Task: estimate the DFT (PBEsol) result for CuCs (Pm-3m).
Answer: atomic volume 35.9 Å^3/atom